First-principles data

tetragonal rubidium in I4/mmm, #139 was studied in PET-OMat-S (machine-learned potential), where its energy relative to the body-centred cubic (bcc) structure equals 0.00 meV/atom. Within EAM (force field), fcc molybdenum is found to have an energy relative to the body-centred cubic (bcc) structure of 153.9 meV/atom. face-centered cubic palladium was studied in RPA@r2SCAN, where its energy relative to the body-centred cubic (bcc) structure equals -16.73 meV/atom.